Simulation summary

With hybrid DFT (HSE06), we obtain for Zn₃SnSi₂O₈ [C2/m, #12] an average distance from the Zn site to its first coordination shell of 2.161 angstrom.